First-principles data

formula	symmetry	system	theory	remark	result
Sn2GeSiO8	C2	-	RPBE	-	volume 17 Å³/atom
ordered Ge0.5Si0.5O2	Cmmm	+1% isotropic strain within the (001) plane	mBJ	-	hole mass (harmonic mean over directions) 1.500 m_e
VFeP2S6	C2	+2% (001) biaxial strain, out-of-plane dimension fixed	r²SCAN+rVV10	doubtful: it includes the strain energy of another functional's geometry	energy relative to the unstrained cell 12.68 meV/atom
Zn4SSe2Te	Pmm2	-1% uniaxial strain along [100]	DFT (PBEsol)	-	hole mass (harmonic mean over directions) 0.237 m_e; energy relative to the unstrained cell 0.624 meV/atom; uniaxial stress, positive in tension -0.783 GPa
PbBi2Se4	-	sheet, +3% uniaxial strain in its plane, at right angles to a shortest lattice vector	DFT (r2SCAN)	-	electron effective mass 0.13 m_e
ZrV3C4	R-3m	-	DFT (r2SCAN)	-	calculated band gap 0.0 eV
TaSn	P63/mmc	-	rev-vdW-DF2	-	volume 28 Å³/atom
TaWCo6	P4/mmm	-	DFT (PBE)	doubtful: it includes the strain energy of another functional's geometry	formation energy -0.1 eV/atom
15R-zinc sulfide	-	-	rev-vdW-DF2	doubtful: it includes the strain energy of another functional's geometry	energy relative to the P63mc (form 1) structure 0.21 meV/atom
Y3In2Ga3	P-6m2	-	DFT (LDA)	-	volume 23 Å³/atom
ordered Sr0.5Ca0.5HfO3	P4/mmm	-	SevenNet-0 (machine-learned potential)	-	elastic constant C44 67.69 GPa; Poisson's ratio (Hill average) 0.272; longitudinal speed of sound in a polycrystal 6.464 km/s; transverse speed of sound in a polycrystal 3.620 km/s; elastic Debye temperature 497.5 K
Li2CrF6	P42/mnm	-	MACE-MPA-0 (machine-learned potential)	-	elastic constant C44 28.06 GPa; Poisson's ratio (Hill average) 0.248; longitudinal speed of sound in a polycrystal 5.441 km/s; transverse speed of sound in a polycrystal 3.148 km/s; elastic Debye temperature 465.6 K